Simulation summary

[r2SCAN] Cu₃Au₂Ge [Cmmm, #65]: interband ε2 (3 eV) = 9.2, interband ε2 (5 eV) = 6.2
[r2SCAN] CaNi₂Si₃ [C2/m, #12]: interband ε2 (0.5 eV) = 62, interband ε2 (0.75 eV) = 48, interband ε2 (1 eV) = 36, interband ε2 (1.25 eV) = 23, interband ε2 (1.5 eV) = 18, interband ε2 (2 eV) = 17
[r2SCAN] Ba₂Ga₃Al₆ [P-62m, #189]: interband ε2 (3 eV) = 20, interband ε2 (5 eV) = 4.6
[r²SCAN+rVV10] tungsten dioxydiiodide (WO₂I₂) [P4/mmm, #123]: interband ε2 (3 eV) = 1.9, interband ε2 (5 eV) = 5.2
[r2SCAN] YNiSn₄ [Cmmm, #65]: interband ε2 (0.5 eV) = 80, interband ε2 (0.75 eV) = 48, interband ε2 (1 eV) = 44, interband ε2 (1.25 eV) = 36, interband ε2 (1.5 eV) = 31, interband ε2 (2 eV) = 23
[r2SCAN] HfZrAu₂Ge₄ [P4mm, #99]: interband ε2 (3 eV) = 17, interband ε2 (5 eV) = 9.6
[r2SCAN] YMo₂Al₄ [I4/mmm, #139]: interband ε2 (0.5 eV) = 49, interband ε2 (0.75 eV) = 41, interband ε2 (1 eV) = 29, interband ε2 (1.25 eV) = 24, interband ε2 (1.5 eV) = 21, interband ε2 (2 eV) = 17
[r2SCAN] PdPt5Cu6 [P2/m]: interband ε2 (3 eV) = 13, interband ε2 (5 eV) = 4.7
[r2SCAN] Hf₃Cu [Pm-3n, #223]: interband ε2 (0.5 eV) = 61, interband ε2 (0.75 eV) = 42, interband ε2 (1 eV) = 39, interband ε2 (1.25 eV) = 33, interband ε2 (1.5 eV) = 39, interband ε2 (2 eV) = 28
[r2SCAN] NbV₂Ga₂ [P4/mbm, #127]: interband ε2 (0.5 eV) = 48, interband ε2 (0.75 eV) = 42, interband ε2 (1 eV) = 36, interband ε2 (1.25 eV) = 31, interband ε2 (1.5 eV) = 29, interband ε2 (2 eV) = 23
[r2SCAN] Au2InAl2 [P63/mmc]: interband ε2 (3 eV) = 14, interband ε2 (5 eV) = 3.7
[r2SCAN] Ti₄Nb₂In₂C [I4/mmm, #139]: interband ε2 (0.5 eV) = 32, interband ε2 (0.75 eV) = 34, interband ε2 (1 eV) = 32, interband ε2 (1.25 eV) = 31, interband ε2 (1.5 eV) = 25, interband ε2 (2 eV) = 21
[r2SCAN] BaNi₃Sn₂ [P6₃/mmc, #194]: interband ε2 (0.5 eV) = 49, interband ε2 (0.75 eV) = 29, interband ε2 (1 eV) = 20, interband ε2 (1.25 eV) = 13, interband ε2 (1.5 eV) = 12, interband ε2 (2 eV) = 10
[r2SCAN] La₂NiPt₆Ge [C2/m, #12]: interband ε2 (3 eV) = 13, interband ε2 (5 eV) = 6.9
[r2SCAN] CoNiZn₂ [P4/mmm, #123]: interband ε2 (0.5 eV) = 72, interband ε2 (0.75 eV) = 67, interband ε2 (1 eV) = 42, interband ε2 (1.25 eV) = 41, interband ε2 (1.5 eV) = 32, interband ε2 (2 eV) = 16
[r2SCAN] SrAg3Au [I4mm]: interband ε2 (0.5 eV) = 72, interband ε2 (0.75 eV) = 51, interband ε2 (1 eV) = 22, interband ε2 (1.25 eV) = 15, interband ε2 (1.5 eV) = 9.9, interband ε2 (2 eV) = 13
[r2SCAN] ZnGa₃ [P4/mmm, #123]: interband ε2 (3 eV) = 5.7, interband ε2 (5 eV) = 1.1
[r2SCAN] Al₂SbO₆ [P4₂/mnm, #136]: interband ε2 (0.5 eV) = 7.3, interband ε2 (0.75 eV) = 1.8, interband ε2 (1 eV) = 0.91, interband ε2 (1.25 eV) = 1.2, interband ε2 (1.5 eV) = 1.8, interband ε2 (2 eV) = 1.4
[r2SCAN] Ca₄Mg₃Au [P4/mmm, #123]: interband ε2 (0.5 eV) = 43, interband ε2 (0.75 eV) = 11, interband ε2 (1 eV) = 5.9, interband ε2 (1.25 eV) = 8.7, interband ε2 (1.5 eV) = 8.2, interband ε2 (2 eV) = 6.9
[r2SCAN] Nb2AuB2 [Cmmm]: interband ε2 (0.5 eV) = 32, interband ε2 (0.75 eV) = 35, interband ε2 (1 eV) = 29, interband ε2 (1.25 eV) = 27, interband ε2 (1.5 eV) = 24, interband ε2 (2 eV) = 19
[r2SCAN] SrZn₂Ge₂ [I4/mmm, #139]: interband ε2 (0.5 eV) = 12, interband ε2 (0.75 eV) = 9.6, interband ε2 (1 eV) = 9.7, interband ε2 (1.25 eV) = 13, interband ε2 (1.5 eV) = 20, interband ε2 (2 eV) = 25
[r2SCAN] CeRu₂B₂ [Fddd, #70]: interband ε2 (0.5 eV) = 38, interband ε2 (0.75 eV) = 31, interband ε2 (1 eV) = 28, interband ε2 (1.25 eV) = 25, interband ε2 (1.5 eV) = 26, interband ε2 (2 eV) = 24
[r2SCAN] ScZr₅Zn₄ [P4/mmm, #123]: interband ε2 (0.5 eV) = 65, interband ε2 (0.75 eV) = 45, interband ε2 (1 eV) = 36, interband ε2 (1.25 eV) = 25, interband ε2 (1.5 eV) = 23, interband ε2 (2 eV) = 25
[r2SCAN] SrPdZn11 [C2/m]: interband ε2 (3 eV) = 11, interband ε2 (5 eV) = 4.4